Sr2CaSe3 (P-3m1) was studied in HSE06 hybrid DFT, where its V/N equals 29.3 Å3/atom.

Within DFT (PBEsol), Li2S3Si (Cmc21) (remark: without LO-TO splitting) is found to have a highest-frequency Γ mode without LO–TO splitting of 584 1/cm.

Within MACE-MPA-0 (machine-learned potential), Hf3C2N (P-3m1) is found to have a lowest optical-branch frequency at the BZ center (negative for an imaginary mode) of 91.47 1/cm.

Within r2SCAN meta-GGA, Fe5W3 (P4/mmm) (at 3 GPa) is found to have a change in cell volume of -1.228 %.

Pt3Se10SnTi (P3m1) (at 1.5 GPa) was studied in LDA+SOC, where its DOS within ~0.4 eV of EF equals 0.291 states/eV per atom.

Within DFT (PBEsol), BAl4As4Sb (Imm2) is found to have a G_Hill of 39.94 GPa, an isotropic Young's modulus in the Voigt–Reuss–Hill (VRH) scheme of 101.6 GPa, a Poisson's ratio (Hill) of 0.272, an empirically estimated Vickers hardness of 6.032 GPa and a polycrystalline longitudinal elastic wave velocity vl of 5.593 km/s.

Within r2SCAN+D3(BJ), Al4CdMgO8 (F-43m) (remark: doubtful) is found to have a direction-averaged hole mass mh (harmonic mean) of 1.129 m_0.

nickel carbodiimide (R-3m) (-4.5% biaxial strain in the (0001) plane) was studied in PBEsol+DMFT, where its largest persistent d-electron local moment in the paramagnet equals 1.746 Bohr magnetons and its maximum instantaneous local moment of a d shell equals 1.820 Bohr magnetons.